First-principles data

| Compound | Symmetry | Functional | Result |
|---|---|---|---|
| HfS$_7$Sn$_3$Te | P3m1 | rev-vdW-DF2 | theoretical band gap 0.00 eV |
| Zr2Ta2NbRu | C2/m | DFT (PBEsol) | reflectivity R(λ = 589 nm) 66.18 %; refractive index at a wavelength of 589 nm 3.806; extinction coefficient at 589 nm 4.681; refractive index at a wavelength of 193 nm 1.230; extinction coefficient at 193 nm 2.728 |
| CsNa4Cl5 | Immm | hybrid DFT (HSE06) | ΔE$_f$ -1.90 eV atom⁻¹ |
| Mg2Pd6B | Fm-3m | DFT (r2SCAN) | N(E) within ~0.2 eV of E$_F$ 0.275 states/eV per atom; Voigt–Reuss–Hill shear modulus 54.05 GPa; Hill-averaged Young's modulus 144.8 GPa; stiffness matrix element C11 203.1 GPa; stiffness matrix element C12 124.6 GPa; stiffness matrix element C44 66.92 GPa |